## MgZnSe2 [Cm]
MACE-MPA-0 (machine-learned potential) results
E_f: -0.98 eV per atom

## BAl5N6 [R3, rhombohedral]
DFT (PBEsol) results
E_f: -1.30 eV per atom